DFT results

Sr3CdFe2O6 (C2/m), -0.8% biaxial strain in the (100) plane
functional: PBE
first-shell Sr bond distance (max.): 2.731 Å
lattice strain Δd/d_0 of the (100) planes: 0.682 %

orthorhombic Ca1 O6 Sr1 Ta2 (Imm2), biaxially strained by -2.4% in the (001) plane
functional: r2SCAN
first-shell Sr bond distance (max.): 3.295 Å
lattice strain Δd/d_0 of the (001) planes: 2.118 %

orthorhombic Cl6 Cs1 Rb1 Sr2 (Amm2)
functional: r2SCAN
first-shell Sr bond distance (max.): 2.925 Å

orthorhombic Fe1 Pt1 Sr1 (Imma), -2.4% uniaxial deformation along [100]
functional: PBEsol
first-shell Sr bond distance (max.): 3.436 Å
average strain perpendicular to the loading direction: 0.802 %

orthorhombic Ba1 O6 Sr1 Zr2 (Amm2), +0.5% uniaxial deformation along [001]
functional: PBEsol
first-shell Sr bond distance (max.): 3.250 Å
average strain perpendicular to the loading direction: -0.132 %

SrZrO3 (Pnma), -2% uniaxial strain along [010]
functional: r2SCAN
first-shell Sr bond distance (max.): 2.917 Å
average strain perpendicular to the loading direction: 0.490 %

monoclinic As3 Cl3 Sn2 Sr2 (Cm), biaxially strained by -1.5% in the (100) plane
functional: rev-vdW-DF2
first-shell Sr bond distance (max.): 3.292 Å
lattice strain Δd/d_0 of the (100) planes: 1.382 %

orthorhombic strontium tin oxide (Imma), biaxially strained by -4.5% in the (001) plane
functional: PBEsol
first-shell Sr bond distance (max.): 2.545 Å
lattice strain Δd/d_0 of the (001) planes: 3.110 %

monoclinic Hf1 O6 Ru1 Sr2 (C2/m), biaxially strained by +1% in the (001) plane
functional: PBE
first-shell Sr bond distance (max.): 3.135 Å
lattice strain Δd/d_0 of the (001) planes: -0.896 %

orthorhombic O6 Sr2 Ti1 Zr1 (Amm2), 6 GPa
functional: PBEsol
first-shell Sr bond distance (max.): 3.077 Å
volume change: -3.771 %

orthorhombic Ba2 O9 Sr1 Ti3 (Amm2), biaxially strained by +2.4% in the (001) plane
functional: PBEsol
first-shell Sr bond distance (max.): 2.878 Å
lattice strain Δd/d_0 of the (001) planes: -1.182 %

orthorhombic Ba2 Hf1 O9 Sr1 Ti2 (Cmmm), biaxially strained by -1% in the (001) plane
functional: r2SCAN
first-shell Sr bond distance (max.): 2.828 Å
lattice strain Δd/d_0 of the (001) planes: 0.629 %

orthorhombic As2 Ca2 O1 Sr2 (Cmm2), biaxially strained by +2% in the (100) plane
functional: r2SCAN
first-shell Sr bond distance (max.): 2.806 Å
lattice strain Δd/d_0 of the (100) planes: -1.084 %

orthorhombic Cu2 Ge1 Si1 Sr2 (Pmm2), biaxially strained by +2% in the (001) plane
functional: PBEsol
first-shell Sr bond distance (max.): 3.384 Å
lattice strain Δd/d_0 of the (001) planes: -1.821 %

orthorhombic Ge3 Si3 Sr10 (F222), biaxially strained by +3% in the (100) plane
functional: PBEsol
first-shell Sr bond distance (max.): 3.516 Å
lattice strain Δd/d_0 of the (100) planes: -1.266 %

tetragonal O6 Pb1 Sr2 Ti1 (P4mm)
functional: PBE
remark: doubtful: the result may have an error that comes from the set-up or the analysis
first-shell Sr bond distance (max.): 2.852 Å

orthorhombic Ca1 O6 Sn1 Sr1 Ti1 (Pmmm), 2.5 GPa
functional: PBEsol
first-shell Sr bond distance (max.): 2.799 Å
volume change: -1.383 %

orthorhombic Ba1 O6 Sn1 Sr1 Ti1 (Pmmm), +1.5% uniaxial deformation along [001]
functional: PBEsol
first-shell Sr bond distance (max.): 2.888 Å
average strain perpendicular to the loading direction: -0.358 %

orthorhombic I2 O1 Sr2 (Ibam), biaxially strained by +1% in the (100) plane
functional: PBE
first-shell Sr bond distance (max.): 2.402 Å
lattice strain Δd/d_0 of the (100) planes: -1.724 %

SrAl2HfO6 (Imm2)
functional: PBE
first-shell Sr bond distance (max.): 2.515 Å